{"compound": "MgCdHgTe3", "space_group": "P3m1", "system": "Sb substituting for Te (next to 4 Mg), 1 in 24", "method": "GGA-PBEsol", "remark": "doubtful: the moment doesn't fit the electron count, so bands are partly filled on this k-mesh", "net μ_spin per cell [Bohr magnetons]": 0.556, "largest local magnetic moment (spin contribution) [Bohr magnetons]": 0.117}
{"compound": "ordered SnSb2S1.5Te2.5", "space_group": "#6", "method": "DFT-LDA", "volume [Å^3/atom]": 28.3}
{"compound": "Cd2MgSe3", "space_group": "#156", "method": "GGA-PBE", "unit-cell edge length a [Å]": 4.340, "c lattice constant [Å]": 10.60}
{"compound": "ordered Cd0.5Zn0.5Se", "space_group": "#156", "method": "Stillinger-Weber (force field)", "volume [Å^3/atom]": 25.1}